- C on Ga's site with added H near the interface of Al2O3 on GaN(0001), depth 1.3 Å in the GaN, Ga-polar (0001) face against Al2O3, interface 1: HISS (remark: one site in one model; shallow levels aren't counted; the passivant doesn't stay bonded at the defect; includes a wider rearrangement of the stack; its depth differs with its charge) stable charge with the Fermi level at the VBM of GaN 2 e, stable charge with the Fermi level at the CBM of GaN -2 e
- H-decorated V_N near the interface between Si3N4 and the polar GaN surfaces, depth 1.4 Å in the GaN, Ga-polar (0001) face against Si3N4, interface 1: HSE06 (remark: one site in one model; shallow levels aren't counted; the passivant doesn't stay bonded at the defect; the defect moves or rebonds away from this site; a charge that is stable in HSE06 wasn't tried in r2SCAN; its depth differs with its charge) stable charge with the Fermi level at the VBM of GaN 4 e, stable charge with the Fermi level at the CBM of GaN 0.00 e
- V_N + H near the HfO2/GaN(0001) interface, depth 1.5 Å in the GaN, Ga-polar (0001) face against HfO2, interface 1: HISS (remark: one site in one model; shallow levels aren't counted; the passivant doesn't stay bonded at the defect; includes a wider rearrangement of the stack; its depth differs with its charge) stable charge with the Fermi level at the VBM of GaN 4 e, stable charge with the Fermi level at the CBM of GaN -2 e